Calculated properties

monoclinic AuCu₃Sn₄ (C2/m), +1.6% isotropic strain within the (001) plane / PBE / volume 21 Å³ per atom
hexagonal Ti₃Co₃Si₂Ge (P6̄), +2% isotropic strain within the (0001) plane / PBEsol / net magnetic moment 0.1 μB per atom
rock-salt TaC / AM05 / density of states within about 0.2 eV of the Fermi level 0.312 states/eV per atom / mean Fermi velocity 9.667 10⁵ m/s
cubic ZnSe₂ (Pa3̄), in the unit cell of CdSe₂ / LDA (remark: doubtful: a control may not isolate what it is meant to, or may not be quite as described) / elastic constant C11 18.72 GPa / elastic constant C12 33.23 GPa / elastic constant C44 31.30 GPa